Within r2SCAN, orthorhombic P1 Pd3(031) [Pnma] is found to have a work function φ of 4.9 eV.
Within r2SCAN+rVV10, cubic Ta1 W3(211) [Fm-3m] is found to have a work function φ of 4.3 eV.
orthorhombic Cu2 Pd1 Ti1(001) [Pmmn] was studied in r2SCAN, where its work function φ equals 4.6 eV.
The (112) surface of MgPt5Si [P4/mmm] was studied in r2SCAN, where its work function φ equals 5.1 eV.
The (310) surface of Mo3Ni2N [P4132] (no spin) was studied in r2SCAN, where its work function φ equals 4.5 eV.
Within r2SCAN, monoclinic Co3 Ni2 O8(10-1) [C2/m] is found to have a work function φ of 7.0 eV.
orthorhombic Al1 Fe2 Pt3(132) [Cmmm] was studied in r2SCAN, where its work function φ equals 4.9 eV.
The (101) surface of DyRh2P2 [P4/nmm] was studied in r2SCAN, where its work function φ equals 3.3 eV.
trigonal Al1 La1 Si2(10-12) [P-3m1] was studied in r2SCAN, where its work function φ equals 3.5 eV.
Within r2SCAN+rVV10, monoclinic Hf4 O1(11-1) [P2/m] is found to have a work function φ of 3.9 eV.
Within r2SCAN, the (20-25) surface of Y2NiIr3 [R-3m] (no spin) is found to have a work function φ of 3.5 eV.
Within r2SCAN, rhombohedral Cu1 La2 Rh3(21-31) [R-3m] is found to have a work function φ of 3.1 eV.
Within r2SCAN, tetragonal Si1 Ti3(130) [P4_2/n] is found to have a work function φ of 3.9 eV.
Within r2SCAN, hexagonal Ag5 Sr1(30-31) [P6/mmm] is found to have a work function φ of 3.5 eV.
orthorhombic Ge1 Pd1 Ti1(210) [Pnma] was studied in r2SCAN, where its work function φ equals 4.6 eV.
The (011) surface of Ca3Ni2Al9 [Immm] (no spin) was studied in r2SCAN+rVV10, where its work function φ equals 4.0 eV.
tetragonal Eu1 Sn2 Zn2(100) [P4/nmm] was studied in r2SCAN+rVV10, where its work function φ equals 3.9 eV.
rhombohedral Ba1 Cu4 P2(10-17) [R-3m] was studied in r2SCAN, where its work function φ equals 3.5 eV.
The (112) surface of TaMoB [P4/mbm] was studied in r2SCAN, where its work function φ equals 3.6 eV.
cubic Fe1 Sb1 Zr1(100) [F-43m] was studied in r2SCAN, where its work function φ equals 3.3 eV.
Within r2SCAN, the (100) surface of LaCu2Sn2 [P4/nmm] is found to have a work function φ of 4.0 eV.
tetragonal Ge1 H1 La1 Ni1(103) [P4/nmm] (NSP calculation) was studied in r2SCAN, where its work function φ equals 3.4 eV.
hexagonal Al3 Hf4(10-11) [P6/mmm] was studied in r2SCAN, where its work function φ equals 3.9 eV.
The (01-18) surface of Zr4C3N [R-3m] was studied in r2SCAN+rVV10, where its work function φ equals 3.4 eV.
Within r2SCAN+rVV10, tetragonal Ge2 Hf1 Zr2(100) [P4/mbm] is found to have a work function φ of 3.8 eV.
Within r2SCAN, tetragonal Si2 Ti3(310) [P4/mbm] is found to have a work function φ of 4.1 eV.
Within r2SCAN+rVV10, the (001) surface of AuSn5Se4 [I4/mmm] is found to have a work function φ of 4.1 eV.
Within r2SCAN, tetragonal Al1 Sb3 Ti2(112) [P-4m2] is found to have a work function φ of 4.4 eV.
monoclinic B2 Ni5(311) [C2/c] (NSP calculation) was studied in RPBE, where its work function φ equals 4.8 eV.
tetragonal Ge1 Ti2(112) [I4/mcm] was studied in r2SCAN, where its work function φ equals 3.8 eV.
The (10-11) surface of NaCo2Al9 [P6/mmm] (no spin) was studied in r2SCAN, where its work function φ equals 3.8 eV.
hexagonal Re1 Ru3(20-21) [P6_3/mmc] was studied in r2SCAN, where its work function φ equals 4.9 eV.